Computed values

Within B3LYP-D4/C-PCM with 12 explicit outer waters, aqueous [ReO3(C2HO4)(H2O)2] (octahedral, singlet, ligand bound by 1 carboxyl O, protonated at carboxyl O; ligand, in any protonation state: oxalate) (remark: a species may have a lower form) is found to have an average Re–O(carboxyl) bond length of 2.137 Å, an average Re=O bond length of 1.717 Å, a Re–water bond distance (avg.) of 2.205 Å, a count of donated hydrogen bonds to outer-sphere water of 4 and a n_HB accepted from outer-shell waters of 3.